DFT results

According to r²SCAN+U, FeAl(BO3)2 [R-3] (at 300 K) has a lattice thermal conductivity κL of an individual 100 nm crystallite along the a axis of 14 W m-1 K-1, an intragranular κ_lat along the b axis (grain size 100 nm) of 14 W m-1 K-1 and a phonon thermal conductivity in the c direction inside one 100 nm grain of 11 W m-1 K-1.